{"formula": "Nb2V3Pt", "sg": "P6_3/mmc", "xc": "DFT (r2SCAN)", "volume [Å³ per atom]": 15.3}